Within DFT (r2SCAN), SrMgP3O2N5 in P21/c, No. 14 is found to have a ΔH_f of -1.56 eV/atom. Within DFT (r2SCAN), Zr3Te2S4 in P3m1, No. 156 is found to have a ΔH_f of -1.54 eV/atom. Within hybrid DFT (HSE06), Ge3Si13 in P1 is found to have a ΔH_f of 0.01 eV/atom. Sb2POF13 in P21/c, No. 14 was studied in r2SCAN+rVV10, where its ΔH_f equals -2.53 eV/atom.